Computed values

interstitial H near the interface of amorphous HfO2 on monolayer MoS2, 0.5 Å into the amorphous HfO2 from interface 2, bonded to 1 O at charge +1, bonded to 1 S at charge -1 by HISS (remark: one site in one model; one charge is only metastable; the same calculation in HSE06 missed its lab check) => Fermi level at the +1/-1 charge-state crossover, relative to the monolayer MoS2 VBM 3.11 eV